Computed values

Crystal & Space group & Functional & Colour CIELAB (L*) & Colour CIELAB (a*) & Colour CIELAB (b*) & Colour CIELAB (C*) \\
\hline
Mg8Zn2Sn & C2/m & DFT-r2SCAN & 91 & -1 & -1 & 2 \\
tetragonal ordered HgTe₀.₅Se₀.₅ & I4̄2d & r2SCAN+rVV10 & 67 & 0.00 & 7 & 7 \\
rhombohedral Ca₅Y₃S₈ (calcium yttrium sulfide) & R3̄m & DFT-r2SCAN & 26 & 28 & -11 & 30 \\
monoclinic TiSnSe₄ (titanium tin selenide) & C2/m & r2SCAN+rVV10 & 62 & 6 & 1 & 6 \\